First-principles data

1. TaInSe2(11-20) surface [P-6m2], 10.2 Å thick film: DFT-PBEsol surface formation energy 0.91 J/m²
2. Na2CdPb(110) surface [F-43m], 5.3 Å thick film: DFT (LDA) (remark: doubtful: it includes the strain energy of another functional's geometry) surface formation energy 0.44 J/m²
3. AuCuSn2(10-10) surface [P-3m1], 7.3 Å thick film: DFT-PBEsol surface formation energy 0.86 J/m²
4. Al5P2As3(100) surface [I-4m2], 4.0 Å thick film: WC (remark: doubtful: it includes the strain energy of another functional's geometry) surface formation energy 0.76 J/m²
5. Mg5ZnO6(100) surface [C2/m], 12.7 Å thick film: DFT-PBEsol surface formation energy 1.00 J/m²
6. rutile-type ZrO2(100) surface [P4_2/mnm], 9.7 Å thick film: rigid-ion Morse (force field) surface formation energy 2.51 J/m² [experiment: ZrO2 (monoclinic, P21/c): mean surface energy 3.4 J/m² (surface enthalpy, anhydrous surface, averaged over facets, calorimetry on nanoparticles)]
7. Cs2GeCS(11-20) surface [P-6m2], 3.6 Å thick film: PET-OMAD-S (machine-learned potential) surface formation energy 0.08 J/m²
8. marcasite-type RuSb2(010) surface [Pnnm], 10.0 Å thick film: DFT-r2SCAN (remark: doubtful: it includes the strain energy of another functional's geometry) surface formation energy 1.20 J/m²
9. cubic BP(110) surface, 6.4 Å thick film: DFT-PBE (remark: doubtful: it includes the strain energy of another functional's geometry) surface formation energy 1.95 J/m²
10. YAlO3(11-20) surface [R-3c], 10.5 Å thick film: PET-OMat-S (machine-learned potential) surface formation energy 1.21 J/m²
11. MoN(10-10) surface [P6_3/mmc], 12.3 Å thick film: MACE-MPA-0 (machine-learned potential) surface formation energy 1.70 J/m²
12. RuNiGe2(001) surface [P2_1], 14.2 Å thick film: SevenNet-l3i5 (machine-learned potential) surface formation energy 1.48 J/m²
13. Tl2ClBr(11-20) surface [R-3m], 6.8 Å thick film: DFT (LDA) (remark: doubtful: it includes the strain energy of another functional's geometry) surface formation energy 0.30 J/m²
14. TiSiO4(100) surface [Cmmm], 9.4 Å thick film: DFT-PBEsol surface formation energy 0.93 J/m²
15. K2O [P-3], (0001) surface, 9.1 Å film: SevenNet-0 (machine-learned potential) surface formation energy -0.13 J/m²
16. CuPt-type Ga2AsSb(11-20) surface, 8.3 Å thick film: DFT-r2SCAN (remark: doubtful: it includes the strain energy of another functional's geometry) surface formation energy 0.56 J/m²
17. ZnSiN2(11-20) surface [P3m1], 9.2 Å thick film: PET-MAD-S 1.6 (machine-learned potential) surface formation energy 1.16 J/m²
18. anatase (TiO2), (110)-oriented surface, 6.7 Å thick film: BLYP (remark: doubtful: it includes the strain energy of another functional's geometry) surface formation energy 1.14 J/m² [experiment: TiO2 (anatase, I41/amd): mean surface energy 0.74 J/m² (anhydrous surface)]
19. Tl3Br2I(11-20) surface [P-6m2], 9.1 Å thick film: WC (remark: doubtful: it includes the strain energy of another functional's geometry) surface formation energy 0.12 J/m²
20. Ba2CdAs2(100) surface [Cmc2_1], 4.6 Å thick film: DFT-r2SCAN surface formation energy 0.59 J/m²
21. sudburyite (PdSb) [P63/mmc], (10-10) surface, 10.7 Å film: MACE-MPA-0 (machine-learned potential) surface formation energy 0.57 J/m²
22. TiS2(110) surface [I-42d], 5.7 Å thick film: PET-OMat-S (machine-learned potential) (remark: doubtful: the cells may differ in a second way, such as a distortion that only some of them made, so their differences needn't come from the stated change) surface formation energy -0.03 J/m²
23. Sr3P4(010) surface [Fdd2], 12.9 Å thick film: optB88-vdW (remark: doubtful: it includes the strain energy of another functional's geometry) surface formation energy 0.72 J/m²
24. Ga2AlSb3(11-20) surface [P3m1], 8.6 Å thick film: DFT-PBE (remark: doubtful: it includes the strain energy of another functional's geometry) surface formation energy 0.46 J/m²
25. BaHfN2(11-20) surface [R3m], 3.6 Å thick film: PET-OMat-S (machine-learned potential) surface formation energy 0.51 J/m²
26. NbNiAl2 [I-4m2], (100) surface, 7.6 Å film: DFT-PBE surface formation energy 1.81 J/m²
27. HfPdAl(110) surface [F-43m], 6.5 Å thick film: DFT (LDA) (remark: doubtful: it includes the strain energy of another functional's geometry) surface formation energy 1.82 J/m²
28. FeCo2Ni3 [C2/m], (100) surface, 6.0 Å film: MEAM (force field) surface formation energy 1.77 J/m²
29. TiTaC2(10-10) surface [R-3m], 3.6 Å thick film: DFT-PBEsol surface formation energy 3.27 J/m²
30. Li2MgAg4Zn(10-10) surface [R-3m], 6.6 Å thick film: PET-OMAD-S (machine-learned potential) surface formation energy 1.00 J/m²
31. L10 MnGa [P4/mmm], (110) surface, 9.4 Å film: DFT-PBEsol surface formation energy 1.74 J/m²
32. VBGe2(11-20) surface [P3m1], 3.6 Å thick film: DFT-PBEsol surface formation energy 0.88 J/m²